Within HSE06 on r2SCAN geometries, an O atom (bonded to 2 In and 1 Ga; 2.50 Å from the defect) at interstitial H (charge -1; as a hydroxyl; nearest metals Zn at 2.4 Å, Ga at 2.4 Å, Zn at 2.7 Å, In at 3.1 Å and In at 3.3 Å) in InGaZnO₄ in the amorphous state (remark: such values missed their lab check; a learned potential made the glass; metals trap two of the electrons, and in HSE06 such forms are almost never as stable as charge +1; includes a lasting rearrangement of the glass) is found to have a quadrupole coupling C_Q of ¹⁷O of 4.65 MHz.